First-principles data

compound & symmetry & case & method & remark & result & experiment \\
\hline
half-Heusler ZnLiP & - & uniaxial strain ε = +1.5% along [110] & PBE & - & hole effective mass mh* harmonically averaged over directions 0.221 m0; strain energy per atom 1.249 meV atom⁻¹; uniaxial tensile stress (negative in compression) 1.786 GPa & - \\
tetragonal Li2BaSe2 & I4/mmm & - & PBEsol & - & hole effective mass mh* harmonically averaged over directions 0.557 m0 & - \\
tetragonal TiZrPb2O6 & P4mm & - & PBE & - & hole effective mass mh* harmonically averaged over directions 0.532 m0 & - \\
Sc2BiAlO6 & R3 & - & PBE & - & hole effective mass mh* harmonically averaged over directions 3.070 m0; GH 64.19 GPa; E_Hill 169.5 GPa; single-crystal elastic constant C11 274.9 GPa; single-crystal elastic constant C12 134.7 GPa & - \\
rhombohedral Mg3Hg2S4Se & R3m & under biaxial strain of +1% in the (0001) plane & PW91 & - & hole effective mass mh* harmonically averaged over directions 0.249 m0; strain energy per atom 1.418 meV atom⁻¹; average in-plane stress (tensile positive) 0.886 GPa & - \\
WMoO4 & P-6m2 & - & PBE & - & hole effective mass mh* harmonically averaged over directions 0.511 m0 & - \\
YAl4BN6 & P3m1 & - & PBE & - & hole effective mass mh* harmonically averaged over directions 0.736 m0 & - \\
Ge2HfTiO6 & Fm-3m & - & r²SCAN+rVV10 & doubtful & hole effective mass mh* harmonically averaged over directions 1.520 m0 & - \\
cubic Pb2LiO6I & Fm-3m & (111)-plane biaxial strain: +3%, cell clamped out of plane & AM05 & doubtful & hole effective mass mh* harmonically averaged over directions 1.803 m0 & - \\
monoclinic Ge2InSbTe5 & Cm & under biaxial strain of +3% in the (100) plane & PBE & doubtful & hole effective mass mh* harmonically averaged over directions 0.411 m0 & - \\
TiGeSiO6 & P2 & - & PBEsol & - & hole effective mass mh* harmonically averaged over directions 2.544 m0 & - \\
rhombohedral AlGa6P3As4 & R3m & (0001)-plane biaxial strain: +2%, cell clamped out of plane & RPBE & - & hole effective mass mh* harmonically averaged over directions 0.175 m0 & - \\
monoclinic Ti3SrBa2O9 & Pm & under biaxial strain of -1.6% in the (001) plane & PBE & - & hole effective mass mh* harmonically averaged over directions 1.374 m0; strain energy per atom 3.056 meV atom⁻¹; average in-plane stress (tensile positive) -2.291 GPa & - \\
Zn2Ga3AlO8 & R-3m & +1.5% biaxial strain in the (0001) plane, other dimensions held & PBEsol & doubtful & hole effective mass mh* harmonically averaged over directions 1.462 m0 & - \\
tetragonal Ti2PbSrO6 & P4/mmm & at 3 GPa & r2SCAN & doubtful & hole effective mass mh* harmonically averaged over directions 1.394 m0 & - \\
cubic NbBiLi2O6 & Fm-3m & in the Li2TaNbO6 lattice & WC & doubtful & hole effective mass mh* harmonically averaged over directions 1.536 m0 & - \\
trigonal TiSi2C3 & P3m1 & under biaxial strain of -4.5% in the (0001) plane & GLLB-SC & - & hole effective mass mh* harmonically averaged over directions 0.795 m0 & - \\
monoclinic AlInSc2N4 & Cm & at 2.5 GPa & PBE & - & hole effective mass mh* harmonically averaged over directions 0.505 m0 & - \\
B1 PbSe & - & at 1 GPa & r2SCAN & - & hole effective mass mh* harmonically averaged over directions 0.128 m0; Tm 1429 K & PbSe (Fm-3m) at ambient pressure: hole mass = 0.34 m_e (weighted average), melting point = 1355 K \\
orthorhombic MoW3O12 & Amm2 & uniaxial strain ε = +2.4% along [010] & r2SCAN & doubtful & hole effective mass mh* harmonically averaged over directions 1.621 m0; strain energy per atom 5.545 meV atom⁻¹ & - \\
rhombohedral CuKBrI & R3m & at 1.5 GPa & PBE & doubtful & hole effective mass mh* harmonically averaged over directions 0.784 m0 & - \\
monoclinic MnCdS2 & Cm & - & AM05 & doubtful & hole effective mass mh* harmonically averaged over directions 1.155 m0 & - \\
rhombohedral Al2Mg3O6 & R3m & under biaxial strain of +1.6% in the (0001) plane & r²SCAN+D4 & doubtful & hole effective mass mh* harmonically averaged over directions 2.539 m0 & - \\
alumotantite (TaAlO4) & - & (100)-plane biaxial strain: -3%, cell clamped out of plane & PBE & doubtful: the k-points may have missed a band edge, or a crossing of bands & hole effective mass mh* harmonically averaged over directions 1.454 m0 & - \\
trigonal Ga4TeSe3 & P3m1 & under biaxial strain of -0.5% in the (0001) plane & r²SCAN+rVV10 & - & hole effective mass mh* harmonically averaged over directions 0.224 m0 & - \\
monoclinic NbTaO5 & P2/m & under biaxial strain of -1.2% in the (001) plane & optB88-vdW & - & hole effective mass mh* harmonically averaged over directions 4.000 m0 & - \\
RbBe2BO3F2 & R32 & - & LDA & - & hole effective mass mh* harmonically averaged over directions 2.487 m0 & - \\
orthorhombic Al3PAs2 & Imm2 & uniaxial strain ε = -2% along [010] & PBEsol & - & hole effective mass mh* harmonically averaged over directions 0.276 m0; strain energy per atom 3.146 meV atom⁻¹; uniaxial tensile stress (negative in compression) -2.308 GPa & - \\
rhombohedral ZnCdLi2P2 & R3m & uniaxial strain ε = -3% along [1-100] & PBE & - & hole effective mass mh* harmonically averaged over directions 0.227 m0; strain energy per atom 5.310 meV atom⁻¹; uniaxial tensile stress (negative in compression) -3.219 GPa & - \\
trigonal CaPb2I6 & P3m1 & - & PBEsol & - & hole effective mass mh* harmonically averaged over directions 1.054 m0 & - \\
monoclinic Ti2SnO6 & C2 & - & WC & doubtful & hole effective mass mh* harmonically averaged over directions 3.247 m0 & - \\
tetragonal WZrO5 & I4mm & - & r2SCAN & doubtful & hole effective mass mh* harmonically averaged over directions 1.551 m0 & - \\